[ωB97M-V//ωB97X-D3(BJ)] pre-reaction complex of the gas-phase oxidative addition CuI + H2O → CuH(OH)I, S = 0 (remark: not checked against measurements): relative enthalpy at 298 K (vs. separated reactants) = -96.1 kJ/mol
[ωB97X-D3(BJ)] gaseous InH2Cl: electric dipole moment = 2.86 D
[r2SCAN-D4//ωB97X-D3(BJ)] gaseous Ni(PH3), name: (phosphine)nickel (remark: not checked against measurements; another form is lower in this method): anion VDE (anion is a weakly bound complex of fragments) = 1.20 eV
[r2SCAN] H-decorated C_O defect in the near-interface region of a-Al2O3 on bixbyite In2O3(001), 2.5 Å past interface 1 into the bixbyite In2O3 (remark: one site in one model; includes a wider rearrangement of the stack; the passivant doesn't stay bonded at the defect; an unsure charge correction; its depth differs with its charge; not checked against measurements): binding energy (positive if bound) relative to interstitial H 7.3 Å into the bixbyite In2O3 (Fermi level at the CBM of bixbyite In2O3) = 0.07 eV
[HSE06 ΔSCF on r2SCAN+rVV10 geometries] bare MgO(100), C atom (bonded to 2 H, C and Ga; one of 3 alike) of intact adsorbed GaEt3, coverage 0.71 per nm² (remark: not checked against measurements): C 1s binding energy shift referenced to C bonded to 2 H, C and Ga in gaseous triethylgallium = -1.53 eV
[LAK ΔSCF on r2SCAN geometries] a-In-Zn-O (cation ratio In:Zn = 5:1), In atom (neighbours O at 2.10, 2.17, 2.20 and 2.23 Å; H at 1.75 Å; nearest metal In at 3.02 Å; 1.75 Å from the defect) at an O vacancy holding one H (charge -1; as H on metal; the missing O was bonded to 4 In; nearest metals In at 1.9 Å, In at 2.0 Å, In at 2.3 Å, In at 2.9 Å and Zn at 3.7 Å) (remark: not checked against measurements; a learned potential made the glass; it may ionize in a larger cell; metals trap two of the electrons, and in HSE06 such forms are almost never as stable as charge +1; without the cell's charged background, about 0.2 eV higher per unit of positive charge): In 3d core-level shift (CLS) from the mean In binding energy in the pristine film = -0.35 eV
[ωB97X-D3(BJ)] the gas-phase abstraction Ga(C2H5)3 + NH2 → Ga(CH3CH)(C2H5)2 + NH3: ΔS_rxn at 298 K and 1 bar = 8.5 J/(mol K), reaction zero-point energy change ΔE_ZPE = 6.5 kJ/mol
[r2SCAN+rVV10] In 3-mer on clean Si(100) reconstructed p(2×2) with buckled dimers, lowest-energy structure found, unreacted with the surface (remark: this method missed its lab check): island binding energy per atom with respect to well-separated adatoms (> 0 if bound) = 0.34 eV, E_(N−1) + E_1 − E_N (adsorbed clusters and isolated adatom) = 0.18 eV, cohesive energy per atom of the adsorbed cluster, including its bonding to the surface, vs. free atoms (positive = bound) = 3.10 eV